Crystal  System  Method  Remark  Segregation energy from a substitutional site in bulk Cu (negative if bound) [eV]
gallium at the Σ13 (320)[001] symmetric tilt boundary of face-centered cubic Cu  solute on the Cu site 2.7 Å away from the interface plane, boundary area of 0.69 nm² per solute atom  r2SCAN  this method missed its lab check  -0.02